## Rh6VMg5 (Cmmm), (010) slab, d_slab = 12.9 Å
r²SCAN results
γ_surf: 1.53 J/m²

## MoTi3N2 (C2/m), (100) slab, d_slab = 8.5 Å
r²SCAN results
γ_surf: 1.77 J/m²

## AsSeCl (P21/m), isolated sheet, 2 layers thick
r²SCAN+D3(BJ) results
E_vac − E_CBM: 4.94 eV

## La2OS2, film with its surfaces parallel to the (010) planes, film thickness ~8 Å, plane indexed on the ordered lattice, Se replacing the outermost S atoms
LDA results
ionization potential (IP): 4.83 eV

## 3C-SiC (F-43m), Pt substituting for Si, 1 in 16
r²SCAN results
lattice parameter along the a axis: 4.384 Å
mean distance between the dopant and its 4 nearest neighbours: 2.059 Å
change in average atomic volume: 1.920 %

## Y2SrF8 (C2), O_F (site 3 of 4), substituted fraction x = 1/24
r²SCAN results
total magnetic moment per cell: 1 Bohr magnetons
maximum atom-resolved spin moment: 0.874 Bohr magnetons

## La6AuAg (C2/m)
HSE06 results
average DOS within approximately ±0.4 eV of the Fermi level: 1.174 states/eV per atom

## In2PSb (C2)
PBEsol results
bulk elastic modulus: 53 GPa

## SrNiSn2Ge (I4mm), neutral Sr vacancy, 25-atom cell, from the pure elements
BEEF-vdW results
remark: doubtful: it includes the strain energy of another functional's geometry
ΔE_f: 2.50 eV

## Ge2SSe (Pmc21), isolated sheet, 1-layer
rev-vdW-DF2 results
hole effective mass (harmonic mean over directions): 0.296 m_e

## Ni4CoSi10 (C2/m), Sb_Si (site 1 of 5), substituted fraction x = 1/30
PBEsol results
substitution energy: 1.98 eV

## Al2Ga3P4Sb (Imm2), (100) slab, d_slab = 7.9 Å
r²SCAN results
E_vac − E_CBM: 4.10 eV

## MnCrO2F2 (Cmmm)
HSEsol results
remark: doubtful
theoretical energy band gap: 1.34 eV

## Ba2SrZn2Ga2 (R-3m)
PET-OMat-S (machine-learned potential) results
remark: without LO-TO splitting
highest optical phonon frequency at Γ: 155 1/cm

## InGaNAs (Cm)
HSE06 results
average DOS within approximately ±0.4 eV of the Fermi level: 0.077 states/eV per atom

## W2SrBaO8 (I-4m2), (100) slab, d_slab = 11.8 Å
r²SCAN results
ionization potential (IP): 7.52 eV

## In6Cu3Co (P3m1), (11-20) slab, d_slab = 8.9 Å
r²SCAN results
remark: doubtful
average DOS within approximately ±0.2 eV of the Fermi level: 0.365 states/eV per atom

## Al3NiIr2Y3 (P31m), V_Ir⁰, 27-atom cell, chemical potentials of the pure elements
r²SCAN results
ΔE_f: 1.99 eV

## TaO2F (Imma), neutral O vacancy (site 1 of 2), 32-atom cell, from the pure elements
MS-B86bl results
remark: doubtful: it includes the strain energy of another functional's geometry
ΔE_f: 5.66 eV

## RhTi3Hf2 (R-3m), Hf_Ti⁰, 24-atom cell, chemical potentials of the pure elements
r²SCAN results
ΔE_f: 0.33 eV

## AlIn5N5As (P1), V_In⁰ (site 3 of 5), 24-atom cell, chemical potentials of the pure elements
r²SCAN results
remark: doubtful: a missing or small moment may come from starting with too little spin, or none
ΔE_f: 5.14 eV

## Ba2Nb5O9 (P4/mmm), Sc substituting for Nb (5-fold site), 1 in 10
r²SCAN results
average DOS within approximately ±0.4 eV of the Fermi level: 0.210 states/eV per atom

## ytterbium fluoride, film with its surfaces parallel to the (010) planes, ~10 Å thick, outermost F replaced by H
HSE06 results
theoretical energy band gap: 0.00 eV

## SrPdP (P213), In substituting for Pd, 1 in 8
LDA results
average DOS within approximately ±0.4 eV of the Fermi level: 0.402 states/eV per atom